crystal; space group; case; measured; method; remark; result
trigonal MgZn5S3Te3; P3m1, No. 156; +1.5% [11-20] uniaxial strain; -; LDA; doubtful: the gap is so narrow that the bands may be inverted; CBM effective mass 0.11 m₀
orthorhombic SnO (stannous oxide); Cmce, No. 64; at 2 GPa; -; r2SCAN+D3(BJ); -; direction-averaged hole mass mh (harmonic mean) 0.742 m₀
rhombohedral YRhH6; R-3m, No. 166; -; -; DD-PBE0; -; calculated band gap 1.76 eV
trigonal Mg2PbCl6; P-31m, No. 162; -; -; LDA; -; CBM effective mass 0.83 m₀
orthorhombic AgCu4AuSn2; Pmm2, No. 25; -; -; LDA; -; mean density of states in a window of roughly ±0.2 eV centred on EF 0.266 states/eV per atom
orthorhombic PtAu2Ni4; Cmmm, No. 65; -; -; PBEsol+DMFT; -; "max. long-lived d moment (PM state) 0.427 μB; largest unscreened (instantaneous) d-shell local moment 1.042 μB; quasiparticle mass renormalization 2.227"
monoclinic BiTeSe3; P21/m, No. 11; -; -; LDA; doubtful: it includes the strain energy of another functional's geometry; ΔHf -0.05 eV per atom
perovskite yttrium orthoscandate; -; -; -; LAK; -; median energy of optical transitions 9.075 eV
monoclinic BaZrHf2O7; C2, No. 5; -; -; HSE06; -; ΔHf -3.47 eV per atom
tetragonal BaVNiP2; I-4m2, No. 119; (001)-plane biaxial strain: +1%; -; MACE-MPA-0 (machine-learned potential); -; "strain energy 1.406 meV atom⁻¹; mean in-plane stress σ∥ (positive = tensile) 1.129 GPa"
orthorhombic Na4Cr2O5; Fddd, No. 70; -; -; PBE+U; -; largest atomic spin magnetic moment 2.880 μB
NbTe4; P4/mcc; +0.75% uniaxial strain along [001]; -; TM; -; "strain energy 0.373 meV atom⁻¹; axial stress under uniaxial loading (tensile positive) 0.616 GPa"
orthorhombic GeIrSi; Pnma, No. 62; -; -; PET-OMat-S (machine-learned potential); -; mean atomic volume 15.8 Å³/atom
orthorhombic ordered Cu2ZnSi0.5Ge0.5Se2Te2; Amm2, No. 38; -; -; MACE-MPA-0 (machine-learned potential); without LO-TO splitting; top zone-centre optical mode 337 1/cm
tetragonal Pd4Mg3Al; P4/mmm, No. 123; ordered P4/mmm structure with 33% unlike-atom pairs; -; TPSS; -; mean atomic volume 15.5 Å³/atom
orthorhombic Ag2Al; Cmcm, No. 63; -; -; r²SCAN; -; mean atomic volume 16.4 Å³/atom
trigonal Cr3NbHf2N6; P3m1, No. 156; -; -; MACE-MPA-0 (machine-learned potential); -; mean atomic volume 9.9 Å³/atom
monoclinic Ga6SbN2As5; Cm, No. 8; -; -; PBEsol; -; mean atomic volume 19.6 Å³/atom
trigonal CaMn2Sb2; P-3m1, No. 164; -; -; LDA; not the ground state; net magnetization 1.41 μB per atom
NiRh3Co4; P4mm; -; -; PBEsol; -; mean atomic volume 11.7 Å³/atom
LaNiO6Cl; P312; -; -; HISS; not the ground state; "Hill-averaged shear modulus GH 63.29 GPa; aggregate Young's modulus Y (VRH) 167.7 GPa; elastic constant C11 272.3 GPa; elastic constant C12 139.3 GPa; elastic constant C13 98.89 GPa; elastic constant C33 230.7 GPa"
NiAs-type barium monoxide; -; (10-10)-plane biaxial strain: -1%; unstrained BaO (NaCl type, Fm-3m): smallest direct gap = 3.98 eV (single crystal, 2 K, direct gap at X point); DD-PBE0; -; calculated minimum direct band gap 4.279 eV
RuCuAl4; P4/mmm; +1.5% biaxial strain in the (001) plane; -; LDA; -; "mean density of states in a window of roughly ±0.2 eV centred on EF 0.438 states/eV per atom; mean in-plane stress σ∥ (positive = tensile) 2.481 GPa"
rhombohedral LaPt5; R3m, No. 160; -; -; MGGAC; -; mean density of states in a window of roughly ±0.4 eV centred on EF 0.796 states/eV per atom